DFT results

According to DFT (r2SCAN), Si substituting for B (site 1 of 5) in Al3B5As8 (Cm) (20% Si) has a DOS within ~0.4 eV of EF of 0.142 states/eV per atom.

At the DFT (PBE) level, a germanium-on-silicon substitution (GeSi) (site 5 of 6) in ordered Hf0.5Ti0.5Si (Cm) (6.25% Ge substitution) shows a DOS within ~0.4 eV of EF of 0.349 states/eV per atom.

At the DFT (PBE) level, WNbS2Se2 (P-6m2) (remark: doubtful) shows a DOS within ~0.4 eV of EF of 0.416 states/eV per atom.

At the AM05 level, a neutral interstitial hydrogen atom (H_{i}) in Pd2Zr4O (Fd-3m) (calculated in a cell of 28 atoms) shows a DOS within ~0.4 eV of EF of 0.942 states/eV per atom.

According to DFT (r2SCAN), a neutral vacancy on the nitrogen sublattice (VN) in Cu2ScN2Cl (P-6m2) (calculated in a cell of 24 atoms) has a DOS within ~0.4 eV of EF of 0.522 states/eV per atom.

According to r2SCAN+SOC, a silicon-on-germanium substitution (SiGe) in Rh2YGe2 (I4/mmm) (25% Si substitution) has a DOS within ~0.4 eV of EF of 0.446 states/eV per atom.

According to DFT (PBEsol), a neutral vacancy on the titanium sublattice (VTi) in WTaTi (Imma) (calculated in a cell of 36 atoms) has a DOS within ~0.4 eV of EF of 0.812 states/eV per atom.

At the r2SCAN+rVV10 level, a nickel-on-palladium substitution (NiPd) (site 2 of 3) in Pd4Y3 (R-3) (1/16 substitution) shows a DOS within ~0.4 eV of EF of 0.486 states/eV per atom.

At the DFT (PBEsol) level, Os2CsO6 (I4_1/amd) (remark: doubtful: the average over energy may be far from the value at the Fermi level itself, and can even change the other way) shows a DOS within ~0.4 eV of EF of 0.595 states/eV per atom.

At the DFT (r2SCAN) level, a neutral interstitial hydrogen atom (H_{i}) in PdPtSe4 (P2/m) (calculated in a cell of 24 atoms) shows a DOS within ~0.4 eV of EF of 0.348 states/eV per atom.

According to DFT (PBE), F substituting for N in Hf2Nb2C2PN (I4/mmm) (1 in 4) has a DOS within ~0.4 eV of EF of 0.422 states/eV per atom.

According to DFT (r2SCAN), Mg3Ni3As4 (R3m) has a DOS within ~0.4 eV of EF of 0.413 states/eV per atom.

According to WC, a copper-on-cobalt substitution (CuCo) (site 2 of 2) in PdPtCo2Si2 (P-4m2) (25% Cu substitution) has a DOS within ~0.4 eV of EF of 0.369 states/eV per atom.

At the vdW-DF-cx level, ordered W0.5Mo0.5Te2 (Pm) shows a DOS within ~0.4 eV of EF of 0.334 states/eV per atom.

At the optB88-vdW level, a neutral vacancy on the selenium sublattice (VSe) (site 2 of 3) in MoTaSSe3 (P3m1) (calculated in a cell of 24 atoms) (remark: doubtful) shows a DOS within ~0.4 eV of EF of 0.228 states/eV per atom.

According to DFT (PBEsol), a neutral sulfur antisite on the tungsten site (S_{W}) in WVS4 (P-6m2) (calculated in a cell of 24 atoms) has a DOS within ~0.4 eV of EF of 0.447 states/eV per atom, a spin polarization near the Fermi level of -11.79 %, a net spin magnetisation per cell of 2.413 μB and a largest on-site spin moment of 0.731 μB.

According to DFT (PBE), a hafnium-on-titanium substitution (HfTi) (site 1 of 3) in Ti3NbSi4 (Pmmm) (+1% biaxial strain in the (001) plane (indexed on the ordered cell), 16.7% Hf doping) has a DOS within ~0.4 eV of EF of 0.581 states/eV per atom.

According to DFT (r2SCAN), Co6MgSi6 (P6/mmm) has a DOS within ~0.4 eV of EF of 0.380 states/eV per atom.

At the DFT (PBE) level, a neutral lithium antisite on the palladium site (LiPd) in InPdLi2 (F-43m) (calculated in a cell of 32 atoms) shows a DOS within ~0.4 eV of EF of 0.373 states/eV per atom.

At the WC level, a neutral vacancy on the zinc sublattice (VZn) (next to 2 Cd, 2 Li, 6 Pt and 2 Zn) in Zn3CdPt3Li (P-4m2) (calculated in a cell of 32 atoms) shows a DOS within ~0.4 eV of EF of 0.332 states/eV per atom.

At the DFT (PBEsol) level, Ni3Co2Fe5 (P2/m) shows a DOS within ~0.4 eV of EF of 1.046 states/eV per atom, a spin polarization near the Fermi level of -19.97 % and a largest on-site spin moment of 2.476 μB.

At the DFT (r2SCAN) level, a neutral niobium antisite on the tungsten site (NbW) (next to 4 Nb and 4 W) in W4Nb (I4/mmm) (calculated in a cell of 25 atoms) shows a DOS within ~0.4 eV of EF of 0.399 states/eV per atom.

According to DFT (r2SCAN), a neutral Sb vacancy in ThSbTe (P4/nmm) (24-atom cell) has a DOS within ~0.4 eV of EF of 0.451 states/eV per atom.

At the r2SCAN+rVV10+SOC level, Sn substituting for Al (next to 1 Cu and 6 Pt) in Pt3CuAl4 (R3) (6.25% Sn) shows a DOS within ~0.4 eV of EF of 0.239 states/eV per atom.

At the DFT-LDA level, a molybdenum-on-tantalum substitution (MoTa) (site 1 of 2) in NbTa3Hf2C6 (P2/m) (1/6 substitution) shows a DOS within ~0.4 eV of EF of 0.321 states/eV per atom.

According to PBE+D3(BJ), ordered TiS1.5Te0.5 (P3m1) has a DOS within ~0.4 eV of EF of 0.628 states/eV per atom.

At the r2SCAN+rVV10+SOC level, a gold-on-copper substitution (AuCu) in SnCuAg2 (Pmm2) (25% Au substitution) shows a DOS within ~0.4 eV of EF of 0.252 states/eV per atom.

At the DFT-LDA level, Ga substituting for Si in 3R-CaSi2 (R-3m) (under -1.2% of biaxial strain in the (0001) plane, 1 in 32) shows a DOS within ~0.4 eV of EF of 0.211 states/eV per atom.

According to DFT (r2SCAN), jacutingaite (HgPt2Se3) has a DOS within ~0.4 eV of EF of 0.165 states/eV per atom.

At the DFT (PBE) level, an antimony-on-germanium substitution (SbGe) (next to 4 Ge) in Ge2Si2C (Cm) (1/12 substitution) shows a DOS within ~0.4 eV of EF of 0.195 states/eV per atom.

According to DFT (PBE), a phosphorus-on-carbon substitution (PC) (site 3 of 6) in TaSiC2 (P3m1) (1/18 substitution) has a DOS within ~0.4 eV of EF of 0.326 states/eV per atom.

According to DFT (PBE), a neutral vacancy on the hafnium sublattice (VHf) in HfNb2TaC3 (R3m) (calculated in a cell of 28 atoms) has a DOS within ~0.4 eV of EF of 0.413 states/eV per atom.